Calculated properties

gas-phase electron-impact dissociative ionization CCl2I + e⁻ → I⁺ + CCl2 + 2e⁻ | CCSD(T)//ωB97X-D3(BJ) (remark: not checked against measurements) | thermodynamic threshold (T = 0 K) 11.79 eV
the reactant complex of the gas-phase ligand exchange Al(CH3)2Cl + AlH3 → AlH(CH3)2 + AlH2Cl, singlet | r²SCAN-D4//ωB97X-D3(BJ) (remark: not checked against measurements) | enthalpy minus the summed enthalpies of the isolated reactants, all at 298 K -118.9 kJ/mol
gas-phase dissociation Si(iBu)Cl2 → SiCl2 + iBu | PBE0-D3(BJ)//ωB97X-D3(BJ) (remark: not checked against measurements) | bond dissociation energy at 0 K 2.07 eV
gadolinium-doped ZrO2 in the polar Pca2_1 phase, Gd on 18.8% of cation sites with compensating V_O on 4.69% of O sites, σ = 0, Zr26Gd6O61 SQS (one configuration), monodomain, direction 1 = longest axis, direction 3 = +P defined from the fluorite structure | GGA-PBEsol (remark: not checked against measurements; the polar phase is strongly distorted; a more distorted form of the stress-free polar phase is lower; linear only in small strains) | piezoelectric tensor component d31 2.8 pm/V | piezoelectric tensor component d32 -1.3 pm/V | piezoelectric tensor component d15 4.3 pm/V | piezoelectric tensor component d24 13.7 pm/V
the reaction AlH2(Cp)* → AlH2* + (Cp)* on Al3Ti(110) | non-spin-polarized r²SCAN+rVV10//rev-vdW-DF2 in VASP (remark: the same calculation in rev-vdW-DF2 missed its lab check; these minima needn't be the lowest) | intrinsic forward barrier from the minimum immediately before the transition state 0.881 eV | reverse barrier from the local minimum just after the transition state 0.274 eV
tungsten (Im-3m), isolated 2.92 nm thick (110) slab, 13 monolayers | r²SCAN | relaxed interlayer distance between layers 1 and 2 from the top 2.163 Å | relaxed interlayer distance between layers 2 and 3 from the top 2.254 Å | relaxed interlayer distance between layers 3 and 4 from the top 2.241 Å
amorphous In-Ga-O with In:Ga = 1:2, In atom (bonded to 5 O; 2.58 Å from the defect) at interstitial H (charge +1; as a hydroxyl; nearest metals Ga at 2.5 Å, In at 2.6 Å, In at 2.6 Å, In at 2.9 Å and In at 2.9 Å) | LAK on r²SCAN geometries (remark: such values missed their lab check, which had only other elements; a learned potential made the glass; includes a lasting rearrangement of the glass) | C_Q(¹¹⁵In) -334 MHz
otherwise H-covered 4H-SiC(000-1) with bilayer steps, band of the Si-H stretch of SiH3 bonded to Si (the higher in wavenumber of 2 such; one mode per cell) at the reacting site after the step SiH4(g) → SiH3* + H* (at an atom of a step's edge and the lower terrace's nearest (bare Si and bare C); with very narrow terraces), supercell cross-section 2.6 nm² | rev-vdW-DF2 (remark: the product may have lower forms) | mean bond length ⟨r⟩ of the stretching bonds 1.498 Å
gaseous SiMe3(NH2), name: aminotrimethylsilane | ωB97M-V//ωB97X-D3(BJ) | proportion of N 2p character in the vertically ionised molecular orbital 65 % | proportion of C 2p character in the vertically ionised molecular orbital 26 % | RMS radius of the vertically ionized orbital 1.8 Å
a-Si3N4 surface bearing 4.3 NH2 groups and 4.3 NH groups per nm², reaction [CHO2]* + Hf(NMe2)4 → NMe2* + [CHO2]Hf(NMe2)3 (Hf(NMe2)4 = tetrakis(dimethylamido)hafnium) at a full inhibitor layer of HCOOH (bound by HCOOH + NH2* → CHO2* + NH3; 4.3 per nm²), less one molecule per cell,, simulation cell cross-section 1.16 nm² | r²SCAN+rVV10 (remark: an unconfirmed saddle; one patch of a glass that a learned potential made; the slab has a lower form) | Bader partial charge on the reacting Si atom in the transition-state structure 3.17 e | Bader partial charge on the reacting O atom in the transition-state structure -1.43 e | Bader partial charge on the reacting Hf atom in the transition-state structure 2.46 e | Bader partial charge on the reacting N atom in the transition-state structure -1.23 e
hexagonal molybdenum ditelluride, arsenic substituting for tellurium | DD-RSH-CAM (remark: may be too deep; this method missed its lab check) | acceptor level (-/0) above E_v 0.28 eV | acceptor level (-/0) below E_c 0.86 eV
rutile tin dioxide, titanium substituting for tin | DD-RSH-CAM (remark: less sure for a partly filled d or f shell; the carriers may be the host's own; a charge may not be stable; the host's gap may be too wide; this method missed its lab check) | double donor level (+/2+) above E_v 1.01 eV | double donor level (+/2+) below E_c 3.13 eV
interstitial H in amorphous In-Zn oxide (In:Zn = 1:2) | r²SCAN (remark: a learned potential made the glass; not checked against measurements; the RPA puts such levels lower in energy; some of its traps are shallow in r2SCAN, and may ionise in a larger cell) | σ[ε(+1/-1)], site-to-site 0.20 eV | SD of the (+1/-1) CTL over sites, with any downhill hop taken in both charge states 0.20 eV | standard deviation over sites of the (+1/-1) transition level (only hydride configurations counted for charge -1) 0.19 eV
bare rutile TiO2(110), ordered monolayer of the thiol C4H10S (R-SH → RS* + H*, R = butyl, H* on a surface anion), 3.49 molecules per nm², 2 per cell | rev-vdW-DF2 (remark: this kind of calculation missed its lab check; sensitive to the slab's thickness; such tilts were far too large; protons moved, so the layer isn't quite the equation's product) | mean tilt angle θ of the tails relative to the surface normal 54 deg
monoclinic (P21/c) Hf0.25Zr0.75O2 with uncompensated vacancies on 1.56% of the O sites, stress-free, one quasi-random Zr24Hf8O63 cell | r²SCAN+rVV10 | average QTAIM atomic charge of Hf 2.72 e | average QTAIM atomic charge of Zr 2.63 e | average QTAIM atomic charge of O -1.35 e
amorphous In-Ga-Zn oxide (In:Ga:Zn = 1:1:2), O vacancy (charge +1; the missing O was bonded to 1 In, 1 Ga and 2 Zn; nearest metals Zn at 1.8 Å, Ga at 1.9 Å, In at 2.2 Å, Zn at 2.4 Å and In at 3.4 Å) | HSE06 on r²SCAN geometries (remark: not checked against measurements; a learned potential made the glass; it may ionize in a larger cell; this form is never the stable one in HSE06) | rms width of the whole ESR spectrum from In, Ga and H hyperfine coupling 44.9 mT | overall ESR hyperfine broadening from In, Ga and H nuclei (standard deviation σ, single dominant nucleus excluded) 23.8 mT | spin-density participation ratio normalised to a cell of about 160 atoms 0.059
amorphous In-Ga-O with In:Ga = 2:1, In atom (bonded to 6 O; to 7 O without the defect; 2.65 Å from the defect) at interstitial H (charge -1; as a hydroxyl; nearest metals Ga at 2.4 Å, In at 2.6 Å, In at 2.6 Å, Ga at 2.8 Å and In at 2.9 Å) | r²SCAN (remark: not checked against measurements; a learned potential made the glass; metals trap two of the electrons, and in HSE06 such forms are almost never as stable as charge +1; without the cell's charged background, about 0.2 eV higher per unit of positive charge; with the core hole its sign may differ) | In 1s binding energy shift in the initial-state approximation, relative to the In mean in the pristine film 0.29 eV | initial-state In 1s core-level binding energy shift relative to the same atom in the defect-free structure 0.27 eV
HF-promoted aqueous hydrolysis of the Si-Si bond of SiH2(SiH3)-SiH3 (Si cluster model), explicit solvation by 3 extra waters, 1 molar etchant, direct channel, not via an adduct | LC-ωPBE-D3(BJ)/SMD//B3LYP-D4 (remark: this method missed its lab check) | ΔG‡ at 25 °C (maximum rise in G from the reactants or any prior minimum) 150.5 kJ/mol | log10 of the Eyring rate constant per bond (s⁻¹) at 25 °C and 1 M etchant -13.6
amorphous form of In2O3, O atom (neighbours In at 2.08 Å (which has 4 O), In at 2.16 Å (4 O), In at 2.31 Å (7 O), In at 2.34 Å (5 O); 2.4 Å from the defect) at an O vacancy (charge +1; the missing O was bonded to 3 In; nearest metals In at 2.0 Å, In at 2.1 Å, In at 2.5 Å, In at 3.4 Å and In at 3.7 Å) | HSE06 on r²SCAN geometries (remark: a learned potential made the glass; this form is never the stable one in HSE06) | s-orbital spin population in the atom's PAW sphere 0.005 electrons | p-projected spin density integrated over the atomic PAW sphere 0.058 electrons
gaseous Zr(OH)2, name: dihydroxozirconium | ωB97M-V without VV10//ωB97X-D3(BJ) (remark: not checked against measurements; a ground state's spin is unsure) | mean static electronic polarisability 13.6 Å³
alloy Cu0.917Ag0.083 with atoms randomly distributed on an fcc lattice | r²SCAN | a-axis lattice parameter 3.629 Å | average Ag-Ag bond length 2.698 Å | average Ag-Cu nearest-neighbor distance 2.623 Å | average Cu-Cu bond length 2.556 Å
aluminum-doped ZrO2 in the polar Pca2_1 phase, Al on 6.25% of cation sites with compensating V_O on 1.56% of O sites, film orientation (001), biaxial strain +1%, alloy model: one Zr30Al2O63 SQS, domain state: single, tensor axes: 1 = long axis, 3 = P direction from the fluorite reference | r²SCAN+rVV10 | e33 (clamped-ion) 0.53 C/m2 | internal-strain part of the piezoelectric stress constant e33 -1.93 C/m2 | clamped-ion elastic constant C33 424 GPa
silicon, scandium on a lattice site, charge 0, spin 1/2, about Cs symmetry, nucleus: Si with 4 Si at 2.35 to 2.36 Å, 7.19 Å from the atom with the most spin | PBEsol on HSE06 geometries (remark: sensitive to the k-mesh) | ∫(ρ↑ − ρ↓) dV over the atom's Voronoi cell 0.009 electrons
the fcc Rh(111) / 3.6 S atoms per nm² / fcc Rh(111) junction, listed from the bottom up, close-packed rows parallel, the two leads aligned | LAK + Landauer transport (remark: the same calculation in r2SCAN missed its lab check on sharp joins of pure metals; an idealized interface) | RA product 0.289 fΩ m² | mean electron reflection probability 39.1 % | area-normalized Landauer conductance 1.351 ×10¹⁵ S/m²
clean Si(001)-(2×1), reaction Sb (adatom) + Si (top layer) → Sb (top layer) + Si (adatom) (incorporation of an adatom), periodic surface cell, 2.36 nm² | HSE06-D3(BJ)//r²SCAN+rVV10 (remark: not checked against measurements) | incorporation energy E_inc, negative for favourable incorporation -0.34 eV
reaction dmbd* → CH3C(CH2)C(CH2)CH2* + H* on Al-terminated RuAl(100), dmbd: 2,3-dimethylbutadiene | harmonic transition-state theory on rev-vdW-DF2 (remark: this method missed its lab check on barriers) | log10 of the forward rate coefficient in s⁻¹ at 200 °C -0.1 | log10 of the forward rate coefficient in s⁻¹ at 300 °C 2.1 | log10 of the forward rate coefficient in s⁻¹ at 400 °C 3.7 | log10 of the reverse rate constant in s⁻¹ at 300 °C, per site at unit coverages 4.4 | common logarithm of the reaction probability per molecule striking the surface from the gas at 300 °C 0.0
decomposition of adsorbed CCHCHCHCHC to adsorbed CHCHCHC and adsorbed CHC on the Mo(110) surface | optB88-vdW//rev-vdW-DF2 (remark: the same calculation in rev-vdW-DF2 missed its lab check) | E_TS − E_IS, with the adsorbed reactant as initial state 0.58 eV
reaction Ru(EtCp)(dmpd)* + H* → Ru(EtCp)* + Hdmpd* on Ru(0001) precovered with 5.0 H per nm², 1.59 nm² cell, Hdmpd: 2,4-dimethyl-1,3-pentadiene, dmpd: 2,4-dimethylpentadienyl | rev-vdW-DF2 (remark: this method missed its lab check on clean surfaces' barriers; the barrier may be too high, as the path starts above the reactants' lowest state; the search may have missed a lower arrangement of the layer; the barrier may be too low, as DFT didn't follow the whole path; DFT didn't follow the whole path) | activation energy relative to the separately adsorbed reactants 1.21 eV
I–Ta pair (neutral atoms, isolated), lowest electronic state identified | scalar-relativistic r²SCAN | highest occupied one-electron energy level at an internuclear separation of 0.9 Å -4.28 eV | highest occupied one-electron energy level at an internuclear separation of 1 Å -4.43 eV | highest occupied one-electron energy level at an internuclear separation of 1.1 Å -4.60 eV | highest occupied one-electron energy level at an internuclear separation of 1.2 Å -4.45 eV | highest occupied one-electron energy level at an internuclear separation of 1.3 Å -3.67 eV | highest occupied one-electron energy level at an internuclear separation of 1.4 Å -3.55 eV
the gas-phase reaction SiCl(CH3)3 + HOSiH2OSiH2OH → Si(CH3)3(OSiH2OSiH2OH) + HCl, second reactant: a molecular model of a pair of neighbouring silanols; surface modeled: silica | PBE0-D3(BJ)//ωB97X-D3(BJ) (remark: not checked against measurements; a proton relay through the neighboring OH wasn't searched, and can be far lower) | enthalpy of the singlet transition state relative to the separated reactants at 298 K 79.6 kJ/mol
amorphous InGaZnO4, O atom (bonded to 2 In and 1 Ga; 3.89 Å from the defect) at an O vacancy (charge +2; the missing O was bonded to 1 Ga and 2 Zn; nearest metals Zn at 2.2 Å, Ga at 2.5 Å, Zn at 2.8 Å, Ga at 3.1 Å and Ga at 3.5 Å) | r²SCAN (remark: such values missed their lab check; a learned potential made the glass) | C_Q (e²qQ/h) of ¹⁷O -4.73 MHz | η_Q 0.68
amorphous In-Ga oxide (In:Ga = 1:1), In atom (neighbours O at 2.04, 2.05, 2.10 and 2.28 Å; nearest metal Ga at 3.07 Å; 2.33 Å from the defect) at an O vacancy holding one H (charge 0; as H on metal; the missing O was bonded to 3 In and 1 Ga; nearest metals In at 1.6 Å, Ga at 2.2 Å, In at 2.3 Å, In at 3.3 Å and Ga at 3.6 Å) | r²SCAN (remark: not checked against measurements; a learned potential made the glass; this method's Ga and In couplings were 30 to 70% too small in two measured radicals; the isotropic part lacks core polarization; this form is never the stable one in HSE06) | isotropic ¹¹⁵In HFCC 738 MHz | smallest-magnitude principal value of the ¹¹⁵In hyperfine tensor 690 MHz | principal hyperfine parameter A_ii of ¹¹⁵In (second largest in magnitude) 694 MHz | principal value of A(¹¹⁵In) with the largest magnitude 828 MHz